Simulation summary

With DFT-HSE06, we obtain for Ga2Al3PSb4 (R3m) a formation energy of -0.31 eV/atom.

With DFT-PBEsol, we obtain for ordered SnSe$_{0.6}$Te$_{0.4}$ (Immm) a formation energy of -0.36 eV/atom.

Calculations on Cd5STe4 (R3m) with DFT (LDA) yield a formation energy of -0.40 eV/atom.

Calculations on indium aluminum gallium nitride (InAl$_2$Ga$_3$N$_6$) (P1) with PET-OMAD-S (machine-learned potential) yield a formation energy of -0.79 eV/atom.

Calculations on Pb$_2$CGe (Fmm2) with BEEF-vdW yield a formation energy of 0.61 eV/atom.

With rVV10, we obtain for copper aluminium diselenide (CuAlSe$_2$) (R3m) a formation energy of -0.53 eV/atom.

Calculations on Cs$_3$NbSeTe$_3$ (R3m) with PET-OMat-S (machine-learned potential) yield a formation energy of -0.93 eV/atom.

Calculations on ordered Sr$_{0.5}$Ca$_{0.5}$AgCuSi$_2$ (C222) with DFT (LDA) (remark: doubtful: it includes the strain energy of another functional's geometry) yield a formation energy of -0.36 eV/atom.

Calculations on K$_2$CaCdBiSb (I2$_1$2$_1$2$_1$) with optB88-vdW yield a formation energy of -0.66 eV/atom.

With MACE-MPA-0 (machine-learned potential), we obtain for tetragonal As2 Br1 O4 Sm1 (P4/mmm) a formation energy of -1.76 eV/atom.

Calculations on VFeIrPt (Pmmm) with r²SCAN-L (remark: doubtful) yield a formation energy of -0.40 eV/atom.

With DFT-r2SCAN, we obtain for CaMg2Ga2N4 (Cm) a formation energy of -0.83 eV/atom.